{"formula": "YSc2Pd4Zn", "sg": "R-3m", "case": "(11-20) surface, 6.8 Å film", "xc": "DFT (PBEsol)", "mean density of states in a window of roughly ±0.2 eV centred on EF [states/eV per atom]": 0.660}
{"formula": "monoclinic Cu2ThBa2S5", "sg": "C2/m", "xc": "hybrid DFT (HSE06)", "shortest nearest-neighbor distance [Å]": 2.319}
{"formula": "2H delafossite AlCuO2", "case": "lithium-for-copper substitution (Li_Cu), substitution level 1/8", "xc": "DD-r2SCANH", "calculated widest band gap in the vicinity of the Fermi level [eV]": 3.958, "calculated electronic gap between occupied and empty levels [eV]": 3.958}
{"formula": "triclinic Ge5Si3C6", "sg": "P1", "case": "neutral native germanium interstitial (Ge_i), simulation box of 28 atoms", "xc": "optPBE-vdW", "mean density of states in a window of roughly ±0.4 eV centred on EF [states/eV per atom]": 0.101}
{"formula": "tetragonal Bi2PrO4I", "sg": "P4/mmm", "case": "neutral iodine vacancy defect (v_I), simulation box of 32 atoms", "xc": "DFT (PBEsol)", "remark": "doubtful", "mean density of states in a window of roughly ±0.4 eV centred on EF [states/eV per atom]": 0.811}
{"formula": "CdZn5S6", "sg": "R3", "case": "neutral S interstitial, 24-atom cell", "xc": "DFT (r2SCAN)", "largest atomic shift in the host crystal [Å]": 1.004}
{"formula": "Pd6SnSb2", "sg": "P-62m", "case": "neutral Pd vacancy (12-fold site), 27-atom cell", "xc": "v2-sregTM", "mean density of states in a window of roughly ±0.4 eV centred on EF [states/eV per atom]": 0.394}
{"formula": "hexagonal Al3PAs2", "sg": "P63mc", "case": "(10-10) facet, 10.3 Å thick film", "xc": "DFT (r2SCAN)", "ionization potential [eV]": 5.62}